Computed values

formula	space group	system	theory	result	observed
(010)-oriented SiO2 surface	#9	8.8 Å thick	PBE+D3(BJ)	ionization potential 6.6 eV	SiO2 (amorphous): ionisation energy = 9.4 eV
L12 PtNi3	-	-	PBE	density of states within about 0.4 eV of the Fermi level 1.507 states/eV per atom; spin polarisation near the Fermi level -56.37 %; largest spin moment on one atom 0.726 μB	-